| crystal | symmetry | system | method | closest rhodium–arsenic distance, charge state -1 [Å] | off-centre displacement of the Rh atom at charge -1 [Å] | closest rhodium–arsenic distance, charge state -2 [Å] | off-centre displacement of the Rh atom at charge -2 [Å] |
|---|---|---|---|---|---|---|---|
| ordered In0.25Al0.75As | P-43m | Rh incorporated on the In sublattice (RhIn), ordered alloy | DD-RSH-CAM | 2.48 | 0.00 | 2.45 | 0.21 |